Computed values

Calculations on a freestanding sheet of germanium(II) selenide with PBE yield an electron affinity of 3.39 eV.

With HSE06@PBE, we obtain for a freestanding sheet of ordered WS0.5Se1.5 (+0.8% uniaxial strain in its plane, at right angles to a shortest lattice vector) (remark: doubtful) an electron affinity of 3.55 eV.

Calculations on a sheet of Bi2SbAsSe3Te3 (+2% biaxial strain in its plane) with HSE06 (remark: doubtful) yield an electron affinity of 4.91 eV.

With HSE06@PBE, we obtain for a freestanding sheet of cadmium diiodide an electron affinity of 3.58 eV.

With PBE, we obtain for a freestanding sheet of stannous iodide an electron affinity of 3.96 eV.

Calculations on a sheet of Zn2PBr (-0.75% uniaxial strain along a shortest lattice vector) with r2SCAN+D3(BJ) (remark: doubtful) yield an electron affinity of 3.65 eV.

Calculations on a freestanding sheet of Sc2SeTe2 (-1.2% uniaxial strain in its plane, at right angles to a shortest lattice vector) with HSE06 (remark: doubtful) yield an electron affinity of 4.42 eV.

Calculations on a freestanding sheet of ZrAsBr (+4% biaxial strain in its plane) with HSE06 (remark: doubtful) yield an electron affinity of 4.33 eV.

With WC, we obtain for a sheet of AsI3 (+1% biaxial strain in its plane) an electron affinity of 3.95 eV.

Calculations on a freestanding sheet of ScInSb2S6 with PBE (remark: doubtful) yield an electron affinity of 4.81 eV.

Calculations on a freestanding sheet of RuTiCl6 with RPBE yield an electron affinity of 4.91 eV.

Calculations on a freestanding sheet of cobaltous chloride (+1.5% uniaxial strain along a shortest lattice vector, other dimensions held) with PW91 yield an electron affinity of 6.08 eV.

With HSE06@PBE, we obtain for a sheet of As2S3 an electron affinity of 3.48 eV.

With PBE, we obtain for a sheet of Ge2AsP (+1.5% biaxial strain in its plane) (remark: doubtful) an electron affinity of 3.99 eV.

With revPBE, we obtain for a freestanding sheet of tungsten(IV) telluride an electron affinity of 3.58 eV.

With HSE06, we obtain for a freestanding sheet of BiSbS3 (remark: doubtful) an electron affinity of 4.99 eV.

Calculations on a freestanding sheet of NiPO3 (on the lattice of TiPO3) with WC yield an electron affinity of 6.39 eV.

Calculations on a freestanding sheet of tungsten(IV) selenide (on the lattice of WS2) with PBE yield an electron affinity of 3.49 eV.

Calculations on a freestanding sheet of dibismuth tritelluride with HSEsol yield an electron affinity of 4.55 eV.

With LAK, we obtain for a sheet of CdZnF4 (+3.6% uniaxial strain along a shortest lattice vector) an electron affinity of 4.47 eV.

With PBE+SOC, we obtain for a freestanding sheet of ordered GaSe0.5S0.5 (+3% biaxial strain in its plane) an electron affinity of 4.44 eV.

With LDA, we obtain for a freestanding sheet of Sn3BiSb5Te12 an electron affinity of 4.60 eV.

With PBEsol, we obtain for a sheet of Pb2SSe (+1% biaxial strain in its plane) (remark: doubtful) an electron affinity of 3.15 eV.

With PBE, we obtain for a sheet of Sb6STe8 an electron affinity of 4.29 eV.